Task: estimate the at 0 K, r²SCAN+rVV10 result for monoclinic AlGaIn2Se6 in Pm.
Answer: maximum rij^S 8.24 pm/V, maximum clamped electro-optic figure of merit n³r 134.4 pm/V and best-direction ratio of clamped n³r to the dielectric constant along the field 17.51 pm/V

Task: estimate the at 0 K, r²SCAN result for monoclinic VZnSrN3 in Cc.
Answer: maximum rij^S 6.74 pm/V, maximum clamped electro-optic figure of merit n³r 113.2 pm/V and largest clamped electro-optic figure of merit n³r/ε with ε along the field 7.19 pm/V

Task: estimate the at 0 K, r²SCAN result for trigonal SnB2O3F2 in P31m.
Answer: maximum rij^S 4.90 pm/V, clamped n³r along the optimal direction 27.8 pm/V and largest clamped electro-optic figure of merit n³r/ε with ε along the field 3.40 pm/V

Q: What does at 0 K, r²SCAN+rVV10 give for tetragonal Zn4SbPI2 in I-4?
A: The maximum rij^S is 9.22 pm/V, the clamped n³r along the optimal direction is 174.0 pm/V and the largest clamped electro-optic figure of merit n³r/ε with ε along the field is 14.17 pm/V.

Q: What does at 0 K, r²SCAN+rVV10 give for orthorhombic ordered MgTe0.75S0.25 in Pmm2?
A: The maximum rij^S is 0.96 pm/V, the clamped n³r along the optimal direction is 10.0 pm/V and the largest clamped electro-optic figure of merit n³r/ε with ε along the field is 1.39 pm/V.

Q: What does at 0 K, r²SCAN+rVV10 give for defect chalcopyrite ZnGa2Te4 in I-4?
A: The maximum rij^S is 5.71 pm/V, the maximum clamped electro-optic figure of merit n³r is 156.5 pm/V and the best-direction ratio of clamped n³r to the dielectric constant along the field is 13.48 pm/V.

Task: estimate the at 0 K, the Pockels tensor result for NaCl-type lithium bromide.
Answer: maximum rij^S 0.00 pm/V, best-direction ratio of clamped n³r to the dielectric constant along the field 0.00 pm/V and maximum clamped electro-optic figure of merit n³r 0.00 pm/V

Q: What does at 0 K, r²SCAN give for rhombohedral sodium bismuth titanate in R3?
A: The maximum rij^S is 26.04 pm/V, the clamped n³r along the optimal direction is 383.5 pm/V and the largest clamped electro-optic figure of merit n³r/ε with ε along the field is 12.07 pm/V.